crystal  case  theory  ionization energy [eV]
WS2 (tungsten sulfide)  two-dimensional crystal, +1% in-plane biaxial strain  HSE06@PBE  5.90